Computed values

Q: What does LAK ΔSCF on r²SCAN geometries give for a Zn atom (neighbours O at 1.90, 1.90 and 2.00 Å; H at 1.63 Å; nearest metal Zn at 2.82 Å; 1.63 Å from the defect) at interstitial H (charge -1; as H on metal; nearest metals Zn at 1.6 Å, Zn at 1.7 Å, Zn at 2.8 Å, Zn at 2.8 Å and Ga at 2.9 Å) in amorphous In-Ga-Zn oxide (In:Ga:Zn = 1:3:6) (remark: not checked against measurements; a learned potential made the glass; usually not the lowest form at this charge; includes a lasting rearrangement of the glass; without the cell's charged background, about 0.2 eV higher per unit of positive charge)?
A: The zinc 2p core-level binding energy minus its mean value in the film without defects is -0.39 eV.